At the r²SCAN level, Sc₅In₂N₇ in #12 (C2/m-ordered, unlike-pair fraction 33%) shows an energy relative to the C2/m order with 38% unlike pairs of -0.106 meV/atom.